DFT results

C₁₃H₁₇NO₂Se [P-1, #2] by r2SCAN+rVV10 shifted to the HSE06 gap → principal refractive index at 589 nm (32° from a) 1.63, n (λ = 589 nm, E at 11° to b) 1.85, RI at 589 nm (49° from the c axis) 1.98
InCrF4 [C2/c] by r2SCAN+U shifted to the HSE06 gap → refractive index at 589 nm nearly normal to the bc plane 1.95, nb(589 nm) 2.06, RI at 589 nm (8° from the c axis) 2.18
CsKNbSeS₂ [P-1, #2] by r2SCAN+rVV10 shifted to the HSE06 gap → principal refractive index at 589 nm (3° from a) 2.16, n (λ = 589 nm, E at 42° to b) 2.34, RI at 589 nm (39° from the c axis) 2.46
strontium disulfide [Immm, #71] by r2SCAN+rVV10 shifted to the HSE06 gap → RI at 589 nm (along a) 2.52, nb(589 nm) 2.01, nc(589 nm) 2.04
CsCr3V2Se8 [C2/m] by r2SCAN shifted to the HSE06 gap → n(589 nm) nearly ⊥ ab 2.96, principal refractive index at 589 nm (5° from a) 3.38, nb(589 nm) 3.63
MnPdCl₆ [P-31m, #162] by r2SCAN+U+rVV10 shifted to the HSE06 gap → refractive index at 589 nm (E ⊥ c) 2.34, nc(589 nm) 2.28
FrCuPuS₃ [Cmcm, #63] by r2SCAN+rVV10 shifted to the HSE06 gap → RI at 589 nm (along a) 3.30, nb(589 nm) 2.39, nc(589 nm) 4.35
Pr₅Ta₂O₁₂ [C2/m, #12] by r2SCAN shifted to the HSE06 gap → nb(589 nm) 1.67, nc(589 nm) 1.86, index of refraction for 589 nm light polarized perpendicular to the bc-plane 2.12
BaPb2Se3 [Immm] by r2SCAN shifted to the HSE06 gap+SOC → RI at 589 nm (along a) 4.22, nb(589 nm) 4.33, nc(589 nm) 3.95
CdAl₂Se₂S₂ [C2, #5] by r2SCAN shifted to the HSE06 gap → nb(589 nm) 2.34, principal refractive index at 589 nm (10° from a) 2.35, RI at 589 nm (54° from the c axis) 2.40
NaInGeSe4 [I-4] by r2SCAN+rVV10 shifted to the HSE06 gap → refractive index at 589 nm (E ⊥ c) 2.72, nc(589 nm) 2.57
In₃Ta₃O₆(BO₃)₂ [P-62m, #189] by r2SCAN shifted to the HSE06 gap → refractive index at 589 nm (E ⊥ c) 2.37, nc(589 nm) 2.41
(NH₃OH)₂SiF₆·2H₂O [C2/c, #15] by r2SCAN+rVV10 shifted to the HSE06 gap → RI at 589 nm (64° from the c axis) 1.43, principal refractive index at 589 nm (25° from a) 1.45, nb(589 nm) 1.47
Ba3Si2 [P43212] by r2SCAN shifted to the HSE06 gap → refractive index at 589 nm (E ⊥ c) 4.08, nc(589 nm) 3.53
CsCeSiSe₄ [P2₁2₁2₁, #19] by r2SCAN+rVV10 shifted to the HSE06 gap → RI at 589 nm (along a) 2.22, nb(589 nm) 2.19, nc(589 nm) 2.13
GdSBr [P21/c] by r2SCAN+rVV10 shifted to the HSE06 gap → principal refractive index at 589 nm (5° from a) 2.25, n(589 nm) nearly ⊥ ab 2.37, nb(589 nm) 2.39